Calculated properties

Cs2CoS2 in Ibam was studied in r²SCAN+rVV10, where its mean on-site force constant Φ_ii of Cs equals 34 N/m, its mean on-site force constant Φ_ii of Co equals 118 N/m and its mean on-site force constant Φ_ii of S equals 88 N/m. CsPr2Ag3Te5 in Cmcm was studied in r²SCAN+rVV10, where its mean on-site force constant Φ_ii of Cs equals 31 N/m, its mean on-site force constant Φ_ii of Ag equals 42 N/m, its mean on-site force constant Φ_ii of Pr equals 88 N/m and its mean on-site force constant Φ_ii of Te equals 86 N/m. Fr2CaH4 in I4/mmm was studied in r2SCAN meta-GGA, where its mean on-site force constant Φ_ii of Fr equals 27 N/m, its mean on-site force constant Φ_ii of Ca equals 89 N/m and its mean on-site force constant Φ_ii of H equals 30 N/m. Within r²SCAN+rVV10, C2H6KN4O4P in Fdd2 is found to have a mean on-site force constant Φ_ii of K of 30 N/m, a mean on-site force constant Φ_ii of C of 928 N/m, a mean on-site force constant Φ_ii of P of 992 N/m, a mean on-site force constant Φ_ii of O of 387 N/m, a mean on-site force constant Φ_ii of N of 794 N/m and a mean on-site force constant Φ_ii of H of 260 N/m. Within r2SCAN meta-GGA, Ca2Cu3O5 in Cmmm is found to have a mean on-site force constant Φ_ii of Ca of 108 N/m, a mean on-site force constant Φ_ii of Cu of 247 N/m and a mean on-site force constant Φ_ii of O of 161 N/m. Pt2Te in P6_3/mmc was studied in r2SCAN meta-GGA, where its mean on-site force constant Φ_ii of Pt equals 150 N/m and its mean on-site force constant Φ_ii of Te equals 137 N/m. Within r2SCAN meta-GGA, YRhTeO6 in P-31c is found to have a mean on-site force constant Φ_ii of Y of 179 N/m, a mean on-site force constant Φ_ii of Rh of 560 N/m, a mean on-site force constant Φ_ii of Te of 688 N/m and a mean on-site force constant Φ_ii of O of 235 N/m. Within r2SCAN meta-GGA, Hf(SO4)2 (hafnium(IV) sulfate) in Pnma is found to have a mean on-site force constant Φ_ii of Hf of 361 N/m, a mean on-site force constant Φ_ii of S of 1259 N/m and a mean on-site force constant Φ_ii of O of 389 N/m. Within r²SCAN+U, dolomite-type CaCo(CO3)2 is found to have a mean on-site force constant Φ_ii of Ca of 128 N/m, a mean on-site force constant Φ_ii of Co of 168 N/m, a mean on-site force constant Φ_ii of C of 894 N/m and a mean on-site force constant Φ_ii of O of 398 N/m. Within r2SCAN meta-GGA, ErPdTl in P-62m is found to have a mean on-site force constant Φ_ii of Er of 76 N/m, a mean on-site force constant Φ_ii of Pd of 80 N/m and a mean on-site force constant Φ_ii of Tl of 101 N/m. Within r2SCAN meta-GGA, ScNbIr2Bi2 in Pmn2_1 is found to have a mean on-site force constant Φ_ii of Sc of 128 N/m, a mean on-site force constant Φ_ii of Nb of 203 N/m, a mean on-site force constant Φ_ii of Ir of 200 N/m and a mean on-site force constant Φ_ii of Bi of 188 N/m. Within r2SCAN meta-GGA, CuGaSe2 (copper gallium diselenide) in P3m1 is found to have a mean on-site force constant Φ_ii of Cu of 73 N/m, a mean on-site force constant Φ_ii of Ga of 126 N/m and a mean on-site force constant Φ_ii of Se of 130 N/m. tetragonal MnFeAs was studied in r2SCAN meta-GGA, where its mean on-site force constant Φ_ii of Mn equals 87 N/m, its mean on-site force constant Φ_ii of Fe equals 126 N/m and its mean on-site force constant Φ_ii of As equals 155 N/m. Within r2SCAN meta-GGA, Nd2O2(CN2) in P-3m1 is found to have a mean on-site force constant Φ_ii of Nd of 228 N/m, a mean on-site force constant Φ_ii of C of 855 N/m, a mean on-site force constant Φ_ii of O of 170 N/m and a mean on-site force constant Φ_ii of N of 479 N/m. CaMgSe2 in R-3m was studied in r2SCAN meta-GGA, where its mean on-site force constant Φ_ii of Ca equals 83 N/m, its mean on-site force constant Φ_ii of Mg equals 54 N/m and its mean on-site force constant Φ_ii of Se equals 89 N/m. Within r²SCAN+rVV10, HfTi2S6 in P-31m is found to have a mean on-site force constant Φ_ii of Hf of 192 N/m, a mean on-site force constant Φ_ii of Ti of 139 N/m and a mean on-site force constant Φ_ii of S of 135 N/m. Within r²SCAN+rVV10, Ba2HgS3 in Pnma is found to have a mean on-site force constant Φ_ii of Ba of 69 N/m, a mean on-site force constant Φ_ii of Hg of 78 N/m and a mean on-site force constant Φ_ii of S of 80 N/m. Gd4Hf3O12 in P-1 was studied in r2SCAN meta-GGA, where its mean on-site force constant Φ_ii of Gd equals 237 N/m, its mean on-site force constant Φ_ii of Hf equals 360 N/m and its mean on-site force constant Φ_ii of O equals 189 N/m. Cs3AuSi4 in Pmmn was studied in r2SCAN meta-GGA, where its mean on-site force constant Φ_ii of Cs equals 24 N/m, its mean on-site force constant Φ_ii of Au equals 95 N/m and its mean on-site force constant Φ_ii of Si equals 131 N/m. Zn2TaN3 in Cmc2_1 was studied in r2SCAN meta-GGA, where its mean on-site force constant Φ_ii of Zn equals 136 N/m, its mean on-site force constant Φ_ii of Ta equals 604 N/m and its mean on-site force constant Φ_ii of N equals 271 N/m. Within r2SCAN meta-GGA, ordered In0.25Al0.75N in Cm is found to have a mean on-site force constant Φ_ii of In of 324 N/m, a mean on-site force constant Φ_ii of Al of 310 N/m and a mean on-site force constant Φ_ii of N of 307 N/m. rock-salt indium phosphide in Fm-3m was studied in r2SCAN meta-GGA, where its mean on-site force constant Φ_ii of In equals 72 N/m and its mean on-site force constant Φ_ii of P equals 72 N/m. Rb3V2Br9 in P6_3/mmc was studied in r²SCAN+U+rVV10, where its mean on-site force constant Φ_ii of Rb equals 17 N/m, its mean on-site force constant Φ_ii of V equals 166 N/m and its mean on-site force constant Φ_ii of Br equals 64 N/m. Cs2CoO3 in Cmce was studied in r²SCAN+U, where its mean on-site force constant Φ_ii of Cs equals 39 N/m, its mean on-site force constant Φ_ii of Co equals 429 N/m and its mean on-site force constant Φ_ii of O equals 160 N/m.